DFT results

[PBEsol ΔSCF on r²SCAN+rVV10 geometries] clean AlN(10-10) surface, Cl atom (bonded to Ta) of intact adsorbed TaCl5, coverage 1.08 per nm² (remark: not checked against measurements; partly dissociated, with a bond stretched by over 18%; at best metastable, as a reacted form is lower): EB(Cl 2p3/2) minus mean EB of the 5 Cl bonded to Ta in gaseous TaCl5 = -2.66 eV
[r²SCAN ΔSCF on r²SCAN+rVV10 geometries] bare amorphous HfO2, Cl atom (in Cl3Hf; bonded to Hf; Cl-Hf 2.34 Å) of reacted HfCl4 (split into Cl3Hf (on Hf and O) and Cl (on Hf)), coverage 0.84 per nm² (remark: not checked against measurements; one small patch, and a learned potential made the glass; other products may be lower): Cl 2p3/2 BE shift (reference: Cl attached to Hf in HfCl4 vapor) = -2.10 eV, initial-state contribution to the chlorine 2p3/2 chemical shift from chlorine bonded to hafnium in HfCl4 vapour = -1.02 eV, final-state component ΔE_final of the Cl 2p3/2 shift from Cl bonded to Hf in HfCl4 gas = -1.08 eV
[PBEsol ΔSCF on r²SCAN+rVV10 geometries] bare Ru(0001) surface, Cl atom (in Cl4Ta; bonded to Ta) of the adsorbed product of the step TaCl5 → TaCl4* + Cl*, coverage 0.99 per nm² (remark: not checked against measurements; the product may have lower forms): ΔEB(Cl 2p3/2) + Φ(adsorbate-free surface), relative to the average over 5 Cl bonded to Ta in gaseous TaCl5 = -2.30 eV
[r²SCAN ΔSCF on r²SCAN+rVV10 geometries] β-Si3N4(10-10) surface with 4.5 NH2 and 4.5 NH groups per nm², Cl atom (bonded to Zr; accepting an H bond from N; one of 2 alike) of intact adsorbed ZrCl4, coverage 0.76 per nm² (remark: not checked against measurements): Cl 2p3/2 BE shift (reference: Cl attached to Zr in ZrCl4 vapor) = -3.28 eV, initial-state contribution to the chlorine 2p3/2 chemical shift from chlorine bonded to zirconium in ZrCl4 vapour = -2.19 eV, final-state component ΔE_final of the Cl 2p3/2 shift from Cl bonded to Zr in ZrCl4 gas = -1.09 eV
[r²SCAN ΔSCF on r²SCAN+rVV10 geometries] bare W(110) surface, Cl atom (bonded to Ta) of intact adsorbed TaCl5, coverage 0.88 per nm² (remark: not checked against measurements; partly dissociated, with a bond stretched by over 18%; at best metastable, as a reacted form is lower; a charge-transfer final state, so the main line may lie higher): ΔEB(Cl 2p3/2) + Φ(adsorbate-free surface), relative to the average over 5 Cl bonded to Ta in gaseous TaCl5 = -2.78 eV, final-state (screening) part of the Cl 2p3/2 shift (relative to Cl bonded to Ta in gaseous TaCl5, a mean over 5 such atoms, after adding the adsorbate-free surface's work function) = -1.95 eV
[PBEsol ΔSCF on r²SCAN+rVV10 geometries] hydroxylated wurtzite ZnO(10-10) bearing terminal OH, bridging OH and H2O at 3.0, 3.0 and 3.0 per nm² respectively, Cl atom (in ClH2Si; bonded to Si) of the adsorbed product of the step O-H* + SiH2Cl2 → O-SiH2Cl* + HCl, coverage 0.75 per nm² (remark: not checked against measurements; the product may have lower forms): Cl 2p3/2 BE shift (reference: Cl attached to Si in SiH2Cl2 vapor) = -2.05 eV
[r²SCAN ΔSCF on r²SCAN+rVV10 geometries] bare Ir(111) surface, Cl atom (bonded to Si) of intact adsorbed SiCl2, coverage 0.98 per nm² (remark: not checked against measurements; at best metastable, as a reacted form is lower): Cl 2p3/2 binding energy shift relative to Cl bonded to Si in gas-phase SiCl2 (work function of the adsorbate-free surface added) = -1.69 eV, Cl 2p3/2 BE shift, initial-state part (adsorbate-free surface WF added, reference: Cl bonded to Si in gas-phase SiCl2) = 0.44 eV, Cl 2p3/2 BE shift due to final-state effects, referenced to Cl bound to Si in SiCl2 vapor (WF of the adsorbate-free surface added to the BE) = -2.13 eV
[PBEsol ΔSCF on r²SCAN+rVV10 geometries] clean surface of Al2O3 in the amorphous phase, Cl atom (bonded to Ti; Cl-Ti 2.24 Å) of intact adsorbed TiCl4, coverage 0.90 per nm² (remark: not checked against measurements; one small patch, and a learned potential made the glass; at best metastable, as a reacted form is lower): Cl 2p3/2 BE shift (reference: Cl attached to Ti in TiCl4 vapor) = -1.31 eV